Computed values

rock-salt ZrC (space group Fm-3m), Hf substituting for Zr, 1 in 16 / PBE / substitutional energy -0.1 eV
Zr2CSn MAX phase (space group No. 194), Si_C defect, 1/8 substitution / PBE / substitutional energy 2.1 eV
Al1 Ga3 O6 (space group No. 146), Cd_Ga defect (site 2 of 3), 1/12 substitution / SevenNet-0 (machine-learned potential) / substitutional energy 3.6 eV
Pt1 Te2 (space group No. 164), Br_Te defect, 1/18 substitution / PBEsol / substitutional energy 0.3 eV
Al2 O3 (space group No. 148), Sn_Al defect (site 1 of 3), 1/16 substitution / PET-OMat-S (machine-learned potential) / substitutional energy 6.2 eV
Mo1 N1 (space group No. 194), W_Mo defect (site 1 of 2), doped at 1 in 16, biaxially strained by -0.8% in the (0001) plane / optB86b-vdW (remark: doubtful: it includes the strain energy of another functional's geometry) / substitutional energy 0.2 eV
Al12 Hf3 Sc1 (space group No. 99), In_Al defect (site 7 of 8), 1/24 substitution / PBE / substitutional energy 0.5 eV
CdI2-type MgBr2 (space group P-3m1), Se substituting for Br, under -0.5% of biaxial strain in the (0001) plane, 1 in 18 / MACE-MPA-0+D3(BJ) (machine-learned potential) / substitutional energy 2.0 eV
Mo2 Se1 Te3 (space group No. 156), As_Se defect, 1/4 substitution / SevenNet-l3i5+D3(BJ) (machine-learned potential) / substitutional energy 0.7 eV
Ge1 Si1 W1 (space group No. 107), Bi_Ge defect, 1/9 substitution / rev-vdW-DF2 (remark: doubtful: it includes the strain energy of another functional's geometry) / substitutional energy 3.2 eV
Pt4 S1 Se7, Fe_Pt defect (site 1 of 3) in a sheet, 1/8 substitution / SevenNet-0 (machine-learned potential) / substitutional energy 0.2 eV
ZrPdSn (space group F-43m), In substituting for Sn, 1 in 8 / PET-OMAD-S (machine-learned potential) / substitutional energy 0.8 eV
Si7C (space group R3), Al substituting for C, 1 in 4 / RPBE (remark: doubtful: it includes the strain energy of another functional's geometry) / substitutional energy -0.4 eV
Al1 In1 Sb2 (space group No. 160), Hg_In defect, 1/7 substitution / RPBE+D3 (remark: doubtful: it includes the strain energy of another functional's geometry) / substitutional energy 1.1 eV
GeSi5 (space group P-1), As substituting for Ge, 1 in 4 / PET-OMat-S (machine-learned potential) / substitutional energy 0.3 eV
S2 W1 (space group No. 194), Bi_S defect, 1/16 substitution / PET-OMat-S+D3(BJ) (machine-learned potential) / substitutional energy 2.5 eV
B11 ZrAg (space group No. 129), Au_Ag defect, 1/16 substitution / r²SCAN / substitutional energy -1.0 eV
B1 YSb, La_Y defect, 1/16 substitution / PBE / substitutional energy -0.1 eV
C4 Nb1 Si3 (space group No. 156), P_C defect (site 2 of 4), 1/16 substitution / PET-OMAD-S (machine-learned potential) / substitutional energy 0.6 eV
W2Ta (space group P-3m1), Nb substituting for Ta, 1 in 9 / PET-MAD-S 1.6 (machine-learned potential) / substitutional energy 0.1 eV
Nb1 S2 Sn1 (space group No. 194), Mn_Sn defect, 1/8 substitution / WC (remark: doubtful: it includes the strain energy of another functional's geometry) / substitutional energy 1.1 eV
InGaMgO4 (space group R3m), Pb substituting for In, 1 in 4 / PET-OMat-S+D3(BJ) (machine-learned potential) / substitutional energy 2.2 eV
Al8 S3 Se5 (space group No. 6), Cd_Al defect (site 7 of 8), 1/16 substitution / PBE+D3(BJ) / substitutional energy 1.6 eV
CuPt-ordered InGaAs2 (space group R3m), Pb substituting for In, 1 in 7 / r²SCAN (remark: doubtful) / substitutional energy 1.5 eV